First-principles data

Compound	Symmetry	Functional	Wavelength (dip in reflectance) [nm]	Reflectance (dip in reflectance) [%]
BaTa₂As₂	No. 139	r2SCAN meta-GGA	570	32
CaScZrIr₂	No. 119	r2SCAN meta-GGA	400	39
InZr₅S₈	No. 12	r2SCAN meta-GGA	580	19
Y4AgInO	Cmcm	r2SCAN meta-GGA	390	36
Sc₃RuAl₃Ge₂	No. 189	r2SCAN meta-GGA	550	44
Sc₃Zr₃RuTe₂	No. 189	r2SCAN meta-GGA	480	45
CaLa2Rh4Sn3	P-4m2	r2SCAN meta-GGA	700	45
MgNi₂Zn₂	No. 127	r2SCAN meta-GGA	450	40
Ba3Au	P4/mmm	r2SCAN meta-GGA	740	49
Ca₂ZrTiAs₄	No. 10	r2SCAN meta-GGA	520	31
KNaAsSe3	Cmcm	r²SCAN+rVV10	600	16
ScPt₂In₇	No. 139	r2SCAN meta-GGA	460	58
Y₂ZnGa₃	No. 44	r2SCAN meta-GGA	520	45
SrAgIn	No. 62	r2SCAN meta-GGA	690	59
Sc3Ni2Ag3	P-62m	r2SCAN meta-GGA	440	45
HfTiMnFe	No. 99	r2SCAN meta-GGA	560	45
VMnRh₄Ga₂	No. 123	r2SCAN meta-GGA	430	47
Nb₂MoIn	No. 123	r2SCAN meta-GGA	660	55
TbPdTl	No. 189	r2SCAN meta-GGA	450	45
LaIrC₂	No. 9	r2SCAN meta-GGA	490	38
TiMoSi	No. 62	r2SCAN meta-GGA	430	50
Zr5Ru4Au	P4/mmm	r2SCAN meta-GGA	460	45
Ni₂ZnSi	No. 225	r2SCAN meta-GGA	530	29
Zr₄TcZn₃	No. 123	r2SCAN meta-GGA	420	49
CaLaNi₂Sb₂	No. 194	r2SCAN meta-GGA	480	28
Mg2Au2Zn	Immm	r2SCAN meta-GGA	590	64
SrZnSn	P63/mmc	r2SCAN meta-GGA	440	36
MgCu₅	No. 65	r2SCAN meta-GGA	410	44
Mg₈PdCu₂	No. 12	r2SCAN meta-GGA	740	73
Mg4Pd5Sb4	R3m	r2SCAN meta-GGA	580	14
Y₂Pd₂Ge₃	No. 63	r2SCAN meta-GGA	660	46
Sr₂Ag₄BiSb₃	No. 115	r²SCAN+rVV10	680	33